DFT results

We ran rev-vdW-DF2 on the band of the antisymmetric Mo-O stretch of O bonded to Hf and Mo (2 modes per cell) at the reacting site before the step O-MoO2Cl* + H2O → O-MoO2(OH)* + HCl (earlier: MoO2Cl2 binds at O-H and loses Cl as HCl) on hydroxylated m-HfO<sub>2</sub>(-111) surface (OH coverage: 2.3 nm⁻² terminal, 2.3 nm⁻² bridging) (lateral cell size 1.3 nm²) (remark: not checked against measurements) and found that its out-of-plane IR intensity per cell is 26 km/mol.